DFT results

## MnPt3 [P63/mmc, hexagonal]
OFR2 results
electronic DOS in a window of about ±0.2 eV centered on the Fermi energy: 0.874 states/eV per atom
spin polarization around the Fermi energy: 8.18 %
largest atomic spin magnetic moment: 3.883 Bohr magnetons
experiment: MnPt3 (Cu3Au type, Pm-3m): ordered moment = 3.6 μB (for Mn, 77 K, atomically ordered)

## NbPd2Au [R-3m], on the lattice of VPd2Au
LAK results
electronic DOS in a window of about ±0.2 eV centered on the Fermi energy: 0.634 states/eV per atom
Fermi velocity averaged over the Fermi surface: 5.997 10⁵ m/s

## Hf2TiW3C2 [P3m1, trigonal], (0001) plane strained biaxially by +2.25%, remaining dimensions unchanged
SCAN+rVV10 results
electronic DOS in a window of about ±0.2 eV centered on the Fermi energy: 0.930 states/eV per atom

## FeCo2Ga3 [P4/mmm, tetragonal], (001) plane strained biaxially by +3%, remaining dimensions unchanged
GGA-PBEsol results
electronic DOS in a window of about ±0.2 eV centered on the Fermi energy: 0.702 states/eV per atom
spin polarization around the Fermi energy: -33.41 %
largest atomic spin magnetic moment: 0.306 Bohr magnetons
mean in-plane normal stress in the tension-positive convention: 11.62 GPa

## UCo4Sn [F-43m], +1.5% uniaxial strain along [111]
PBEsol+SOC results
electronic DOS in a window of about ±0.2 eV centered on the Fermi energy: 1.241 states/eV per atom
strain energy per atom: 1.909 meV atom⁻¹
σ (uniaxial, tension positive): 2.938 GPa

## PdSi [C2/m, monoclinic], with the lattice vectors of NiSi
HSE results
electronic DOS in a window of about ±0.2 eV centered on the Fermi energy: 0.181 states/eV per atom

## MgSnSTe [P4/mmm, tetragonal], P = 2 GPa
r²SCAN results
electronic DOS in a window of about ±0.2 eV centered on the Fermi energy: 0.029 states/eV per atom

## CaCrO2 [P4/mmm, tetragonal]
GGA-PBEsol results
remark: not the ground state
electronic DOS in a window of about ±0.2 eV centered on the Fermi energy: 0.786 states/eV per atom
Fermi velocity averaged over the Fermi surface: 2.246 10⁵ m/s
largest atomic spin magnetic moment: 2.364 Bohr magnetons

## SnPt2S2Se4 [P-3m1]
rev-vdW-DF2 results
electronic DOS in a window of about ±0.2 eV centered on the Fermi energy: 0.154 states/eV per atom

## face-centered cubic Ag, (110) plane strained biaxially by +1.5%, remaining dimensions unchanged
DFT-LDA results
electronic DOS in a window of about ±0.2 eV centered on the Fermi energy: 0.276 states/eV per atom
Fermi velocity averaged over the Fermi surface: 13.88 10⁵ m/s

## TaSiGe [P3112], -2.4% uniaxial strain along [0001]
r²SCAN results
electronic DOS in a window of about ±0.2 eV centered on the Fermi energy: 0.309 states/eV per atom
strain energy per atom: 12.58 meV atom⁻¹
σ (uniaxial, tension positive): -11.38 GPa

## LaTiP2 [R-3m, rhombohedral]
r2SCAN-L results
electronic DOS in a window of about ±0.2 eV centered on the Fermi energy: 0.583 states/eV per atom
Fermi velocity averaged over the Fermi surface: 3.860 10⁵ m/s

## FeNi4Cd3 [P4/mmm, tetragonal]
r2SCAN-L results
electronic DOS in a window of about ±0.2 eV centered on the Fermi energy: 0.589 states/eV per atom
spin polarization around the Fermi energy: -32.26 %
largest atomic spin magnetic moment: 2.976 Bohr magnetons

## θ-TaN [P-6m2]
r2SCAN+SOC results
electronic DOS in a window of about ±0.2 eV centered on the Fermi energy: 0.026 states/eV per atom

## Fe6ZnGe [P4/mmm]
GGA-PBEsol results
electronic DOS in a window of about ±0.2 eV centered on the Fermi energy: 0.552 states/eV per atom
spin polarization around the Fermi energy: -6.19 %
largest atomic spin magnetic moment: 2.400 Bohr magnetons

## SrLa2Zn3Ag3 [P-62m]
r²SCAN results
electronic DOS in a window of about ±0.2 eV centered on the Fermi energy: 0.745 states/eV per atom